Q: What does LAK on r2SCAN geometries give for an O atom (bonded to 3 In and 1 Ga at 1.92 to 2.23 Å) in amorphous ternary oxide containing indium and gallium in a mole ratio of 3 to 1 (quenched structure 6, no defects) (remark: such values missed their lab check; a learned potential made the glass; the sign means little, as η is near 1)?
A: The ¹⁷O quadrupole coupling C_Q (eQV_zz/h) is 1.52 MHz.

Task: estimate the HSE06 result for palladium incorporated on the strontium sublattice in cubic TiSrO₃.
Answer: nearest-neighbour distance dNN of Pd (neighbour: O), charge +2 1.86 Å, palladium displacement from the lattice site in the +2 charge state 1.05 Å, nearest-neighbour distance dNN of Pd (neighbour: O), charge +1 2.04 Å, palladium displacement from the lattice site in the +1 charge state 0.98 Å, nearest-neighbour distance dNN of Pd (neighbour: O), charge 0 2.01 Å and palladium displacement from the lattice site in the 0 charge state 1.52 Å

Q: What does HSE06 give for a magnesium vacancy defect neighboring aluminum incorporated on the magnesium sublattice in MgO (ground-state structure at each charge state q) (remark: the supercell may bias an open shell's anisotropy; not checked against measurements)?
A: The lowest principal elastic dipole moment at charge 0 (positive sign: defect expands the lattice) is -3.9 eV, the middle principal value of the elastic dipole tensor Pij at q = 0 (positive = expands the crystal) is -3.2 eV and the highest principal component of the elastic dipole tensor, P_max (charge state 0, positive for expansion of the host) is -1.3 eV.

Task: estimate the HSE06 result for a lithium interstitial defect neighboring tin incorporated on the silicon sublattice in low quartz (SiO₂) (charge 0, spin 1/2, about C1 symmetry, nucleus: Sn with 4 O at 1.96 to 2.11 Å, part of the defect and with the most spin) (remark: the isotropic part lacks core polarization).
Answer: isotropic ¹¹⁹Sn hyperfine coupling constant A_iso -15490 MHz and axial component b of the tin-119 hyperfine tensor (A∥ = A_iso + 2b) -212 MHz

Q: What does ωB97M-V without VV10//ωB97X-D3(BJ) give for gaseous PdF(acac) (name: (acetylacetonato)fluoropalladium) (remark: not checked against measurements)?
A: The α_iso (static, electronic) is 15.4 Å^3.

Q: What does LAK on r2SCAN geometries give for a Zn atom (bonded to 4 O at 1.95 to 2.00 Å) in amorphous ternary oxide containing indium and zinc in a mole ratio of 1 to 3 (quenched structure 6, no defects) (remark: such values missed their lab check; a learned potential made the glass)?
A: The C_Q (e²qQ/h) of ⁶⁷Zn is 24.6 MHz.

Q: What does PBEsol ΔSCF on r2SCAN+rVV10 geometries give for a Cl atom (bonded to Si, and to Ga of the surface; Cl-Si 2.48 Å, Cl-surface Ga 2.31 Å) of intact adsorbed Si2Cl6 on bare GaN(10-10) (coverage 1.01 per nm²) (remark: not checked against measurements; partly dissociated, with a bond stretched by over 18%; at best metastable, as a reacted form is lower)?
A: The Cl 2p3/2 binding energy shift relative to Cl bonded to Si in gas-phase Si₂Cl₆ is -2.36 eV.

Q: What does ωB97X-D3(BJ) give for the transition state of the gas-phase protolysis WO(CH3O)2F2 + CH3OH → WO(CH3O)3F + HF (singlet path)?
A: The magnitude of the imaginary wavenumber is 457 cm⁻¹ and the Hirshfeld charge of the first reactant fragment is -0.08 e.

Q: What does PBEsol give for the band of the antisymmetric Hf-O stretch of O bonded to three Hf (mixed with the skeletal bend at Hf bonded to two Cl and four O; Hf-O stretch of O bonded to two Hf; one mode per cell) at the reacting site after the step O-H* + O-HfCl3* → (O)2HfCl2* + HCl (earlier: HfCl4 binds at O-H and loses Cl as HCl) on a-HfO₂ (6.7 OH/nm²) (cell area 1.2 nm²) (remark: one small patch, and a learned potential made the glass; the product may have lower forms)?
A: The average interatomic distance in the bonds that stretch is 2.032 Å.

Q: What does r2SCAN on r2SCAN+rVV10 geometries give for a C atom (in C6H17N2OZr; bonded to 3 H and N; one of 2 alike) of the adsorbed product of the step O-Zr(NEtMe)3* + H2O → O-Zr(NEtMe)2(OH)* + HNEtMe (earlier: Zr(NEtMe)4 binds at O-H and loses NEtMe as HNEtMe) on hexagonal La₂O₃(0001) hydroxylated to 10.0 OH groups/nm² (surface concentration Γ = 0.83 nm⁻²) (remark: one of several forms of this termination; the surface is metastable, as it has a lower form; the product may have lower forms)?
A: The ground-state Bader charge of C is 0.42 e and the range of initial-state C 1s core-level shifts among like atoms (max − min) is 0.28 eV.

Task: estimate the rev-vdW-DF2 result for an adlayer of COD on Ir(100) (1.86 nm² cell, cod: 1,5-cyclooctadiene) (remark: at best metastable in rev-vdW-DF2).
Answer: work function at a coverage of 2.1 per nm² 4.08 eV and average Bader charge per adsorbate at a coverage of 2.1 nm⁻² -0.23 e

Task: estimate the r2SCAN+rVV10 result for the etch step F(g) → F (on its neighbour Si), with none of the surface's bonds parted (the first reaction of F• near the Si-Si dimer bond of (*Si)2(*SiI)SiI) on Si(100)-(2×1), with one I on each dimer atom (1.18 nm² cell) (remark: not checked against measurements; includes the strain of a crowded layer; its electronic state is in doubt).
Answer: reaction energy relative to the separated reactants -2.95 eV

Q: What does HSE06 on r2SCAN geometries give for an O atom (bonded to 3 In and 1 Zn; to 3 In without the defect; 3.61 Å from the defect) at interstitial H (charge -1; as a hydroxyl; nearest metals Zn at 2.6 Å, Zn at 2.6 Å, In at 2.7 Å, In at 2.7 Å and Zn at 3.0 Å) in amorphous In-Zn oxide (In:Zn = 1:1) (remark: such values missed their lab check; a learned potential made the glass; it may ionize in a larger cell; metals trap two of the electrons, and in HSE06 such forms are almost never as stable as charge +1; includes a lasting rearrangement of the glass)?
A: The ¹⁷O quadrupole coupling C_Q (eQV_zz/h) is 5.43 MHz.

Task: estimate the LC-ωPBE result for a near-interface Si dangling bond backed by three Si, HfSiO₄ on Si(001) (0.6 Å into the Si from interface 1, the upper (001) face of Si against HfSiO4, total charge 0, reaction: Si• + H2S → Si-SH + H) (remark: one path at one site in one model; the released atom ends up bonded, not free; an end point may not be fully relaxed; not checked against measurements).
Answer: EFS − E(DB⁰) − E(H₂S, gas) 1.01 eV

Task: estimate the PBEsol result for Al:HfO₂ in the antipolar Pbca phase, 12.5 cation% Al, with compensating V_O on 3.12% of O sites (film constrained in plane to the (111) net of the polar phase, biaxially strained by 0%, own lowest-energy orientation, alloy modeled by one Hf₂₈Al₄O₆₂ SQS) (remark: not checked against measurements).
Answer: short lattice constant of the pseudocubic cell 4.966 Å, bpc (apc ≤ bpc ≤ cpc) 5.019 Å and pseudocubic long-axis length 5.203 Å

Q: What does DD-r2SCAN give for Ta on Ti's site in rutile TiO2 (P42/mnm) (net spin 0 μB at charge +1 and 1 μB at charge 0) (remark: depends on the cell's size; the host also self-traps holes; such values missed their lab check)?
A: The FWHM at 0 K of the luminescence from hole capture by a centre of charge 0 is 0.53 eV.

Q: What does r2SCAN give for Al on a Si site at the Si-terminated NiSi₂(111)/O-terminated α-quartz SiO₂(0001) coincidence interface (optimal segregation site, A = 0.88 nm² per solute, coincidence lattice of 7:4 surface meshes, azimuthal rotation 19.1°, SiO₂ strained by 2.4% and 2.4%) (remark: an idealized interface, with no sites tried inside the SiO2; the partner has distorted)?
A: The closest Al-O separation at the solute atom is 1.71 Å, the net atomic charge of the Al solute (Bader) is 2.39 e, the Hirshfeld-projected local moment on the Al impurity atom is 0.00 Bohr magnetons and the Voronoi volume of the Al solute is 13.8 Å^3.

Q: What does RPBE//r2SCAN+rVV10 give for the reaction NH3(g) → N(surface) + 3/2 H2(g) on initially clean W(110) after adsorption of 7.1 N atoms per nm² (0.85 nm² surface cell) (remark: r2SCAN+rVV10 missed its lab check)?
A: The average ΔE of reaction over the coverage range from zero to the present coverage is -0.59 eV.

Task: estimate the HSE06 on r2SCAN geometries result for an O atom (bonded to 2 Ga and 1 Zn; 3.14 Å from the defect) at an O vacancy (charge 0; the missing O was bonded to 3 Ga; nearest metals Ga at 1.6 Å, Ga at 1.6 Å, Ga at 2.9 Å, Zn at 3.7 Å and Ga at 3.7 Å) in amorphous Ga-Zn oxide (Ga:Zn = 5:1) (remark: such values missed their lab check; a learned potential made the glass).
Answer: ¹⁷O quadrupole coupling C_Q (eQV_zz/h) 6.08 MHz

Q: What does PBE0-D3(BJ)/SMD//B3LYP-D4 with no outer waters give for the aqueous conversion of [Ca(H2SiO4)(H2O)6] (capped octahedral, singlet, ligand bound by 1 O, protonated at O ×2) to [Ca(H3SiO4)(OH)(H2O)5] (pentagonal bipyramidal, singlet, ligand bound by 1 O, protonated at O ×3) (balanced by liquid water; ligand, in any protonation state: silicate) (remark: not checked against measurements)?
A: The standard Gibbs free energy change at 25 °C is 0.8 kJ mol⁻¹.

Q: What does RPBE give for hexagonal MoP (No. 187) (WC-type crystal, [21̄1̄0] shear loading on (0001), cell otherwise free to relax) (remark: not checked against measurements; in r2SCAN an instability sets in before the peak)?
A: The shear strain (engineering) at peak stress is 28 %.

Task: estimate the r2SCAN result for an O atom (bonded to 1 In and 2 Ga; 2.93 Å from the defect) at an O vacancy holding two H (charge +2; as one H on metal and a hydroxyl; the missing O was bonded to 1 In and 2 Ga; nearest metals Ga at 1.9 Å, In at 2.2 Å, Ga at 2.5 Å, Ga at 2.8 Å and Ga at 3.6 Å) in amorphous ternary oxide containing indium and gallium in a mole ratio of 1 to 2 (remark: such values missed their lab check; a learned potential made the glass).
Answer: ¹⁷O quadrupole coupling C_Q (eQV_zz/h) 5.11 MHz and EFG asymmetry parameter η 0.02

Q: What does HSE06 on r2SCAN geometries give for an In atom (bonded to 6 O; 2.73 Å from the defect) at interstitial H (charge +1; as a hydroxyl; nearest metals Zn at 2.4 Å, In at 2.6 Å, In at 2.7 Å, In at 2.8 Å and Zn at 2.8 Å) in amorphous ternary oxide containing indium and zinc in a mole ratio of 5 to 1 (remark: such values missed their lab check, which had only other elements; a learned potential made the glass)?
A: The ¹¹⁵In NMR quadrupolar coupling parameter C_Q is -251 MHz.

Q: What does RPBE on rescaled r2SCAN geometries give for a freestanding 2.25-nm-thick (010)-oriented thin film of orthorhombic TiSi₂ (No. 63) (slab of 16 atomic planes cleaved to leave Si 1.99 Å above the underlying Ti plane on each face, conduction along [100] at 300 K) (remark: not checked against measurements)?
A: The ballistic conductance per width G/W at -0.2 eV relative to the Fermi level is 13.6 G₀/nm, the ballistic conductance per width G/W at -0.1 eV relative to the Fermi level is 12.4 G₀/nm, the ballistic conductance per width G/W at +0.1 eV relative to the Fermi level is 12.2 G₀/nm and the ballistic conductance per width G/W at +0.2 eV relative to the Fermi level is 11.4 G₀/nm.

Task: estimate the rev-vdW-DF2//r2SCAN+rVV10 result for the reaction O-H* + TiI4 → O-TiI3* + HI (first ligand exchange) on hydroxylated α-Al₂O₃(0001) slab carrying 15.3 bridging OH groups per square nanometre (1.37 nm² supercell) (remark: not checked against measurements).
Answer: E(pre-reaction complex) − E(surface) − E(gas-phase reactant) -1.55 eV, final-state energy with the by-product desorbed, referenced to the isolated reactants -0.74 eV, final-state energy with the by-product desorbed, referenced to the isolated reactants (best site found) -1.34 eV, ΔE (separated reactants → adsorbed products, before desorption) -1.22 eV and desorption energy of the gas-phase product 0.48 eV

Q: What does r2SCAN give for Coᵢ migration in hexagonal HfB₂ (No. 191) (remark: not checked against measurements; may not be converged with the cell's size)?
A: The solution energy at the highest saddle point, relative to bulk Co is 8.52 eV.

Task: estimate the r2SCAN on HSE06 geometries result for tin incorporated on the zirconium sublattice in monoclinic ZrO₂ (charge -1, spin 1/2, about C1 symmetry, nucleus: O with 3 Zr at 2.13 to 2.23 Å and 1 Sn at 2.34 Å, 2.34 Å from the atom with the most spin) (remark: this charge is never the stable one; in a test radical the isotropic part was over 25% off the all-electron value).
Answer: isotropic ¹⁷O HFCC -48.8 MHz and ¹⁷O anisotropic HFCC A_aniso (A∥ = A_iso + 2A_aniso) -6.54 MHz

Q: What does r2SCAN-D4 on a saddle from the learned potential OrbMol-v2 give for the gas-phase ligand exchange Ga(C2H5)(CH3)2 + Zn(C2H5)2 → Ga(C2H5)2(CH3) + Zn(C2H5)(CH3) (remark: not checked against measurements; DFT didn't confirm this saddle)?
A: The singlet TS electronic energy with respect to the isolated reactants is -39.4 kJ mol⁻¹.

Task: estimate the optB86b-vdW on r2SCAN geometries result for rhodium incorporated on the boron sublattice in hexagonal ZrB₂ (No. 191) (chemical potentials bounded by the elemental phases or spontaneous vacancy formation, competing compounds not considered) (remark: not checked against measurements; may not be converged with the cell's size).
Answer: dissolution energy of Rh from bulk Rh (Zr-rich) 2.65 eV and dissolution energy of Rh from bulk Rh (B-rich) 4.23 eV

Q: What does RPBE on r2SCAN geometries give for Cu migration by the interstitial mechanism in TaN (P-6m2) (remark: not checked against measurements; a lower path may be missing)?
A: The barrier to migration parallel to the (001) plane is 3.43 eV and the Em (3D), upper bound is 4.70 eV.

Q: What does harmonic transition-state theory on r2SCAN+rVV10//rev-vdW-DF2 give for the reaction MoCp(CO)2(NO)* → MoCp(CO)2* + NO* on Mo(110) precovered with 9.1 CO per nm² (surface cell area 1.75 nm²) (remark: the same calculation in rev-vdW-DF2 missed its lab check on clean surfaces' barriers; the barrier may be too high, as the path starts above the reactants' lowest state; the saddle has no imaginary mode on a rigid slab; a lower path, on which other bonds change too, may exist; any barrier to entering the layer is left out; may be too fast, as any rise to the separated fragments isn't counted)?
A: The log10 of the reactive uptake coefficient at 300 °C, excluding site blocking by the layer is 0.0.

Task: estimate the HSE06 ΔSCF result for a Si atom (bonded to 1 H at 1.61 Å and 3 Si at 2.33 to 2.38 Å; bonded to the added H; 2.2 Å into the Si from the interface) at B on Si's site with added H (charge 0; 3.5 Å into the Si from the interface) in a stack of SiO₂/Si(001) stack (remark: atoms' shifts narrowly missed their lab check; one small model of the interface; the frozen core made Si's shifts 12% too large in test molecules).
Answer: Si 2p core-level shift relative to the same atom in the defect-free structure 0.68 eV